According to DFT (r2SCAN), GaB2P3 [P3m1] has an effective mass of electrons of 0.33 m₀. According to DFT (LDA), monoclinic Zn4SSeTe2 [Cm, No. 8] has an effective mass of electrons of 0.09 m₀. At the DFT (r2SCAN) level, hexagonal SrZnOS (strontium zinc oxysulfide) [P63mc, No. 186] shows an effective mass of electrons of 0.26 m₀. According to DFT (r2SCAN), tetragonal ZrGeO4 (zirconium germanate) [I41/amd, No. 141] has an effective mass of electrons of 0.63 m₀. At the DFT (r2SCAN) level, monoclinic CdI2Cl [C2, No. 5] (remark: doubtful: it relaxed to a cell whose proportions differ from the given one's by over 8%) shows an effective mass of electrons of 1.11 m₀. At the AM05+U+SOC level, rhombohedral GdGaO3 (gadolinium orthogallate) [R3c, No. 161] shows an effective mass of electrons of 0.46 m₀. At the MS1 level, monoclinic Sr2Ca2MgCdAs2Sb2 [Cm, No. 8] shows an effective mass of electrons of 0.17 m₀. At the r²SCAN+D3(BJ) level, orthorhombic Sc2S2BrI [Pmm2, No. 25] (remark: doubtful) shows an effective mass of electrons of 1.84 m₀.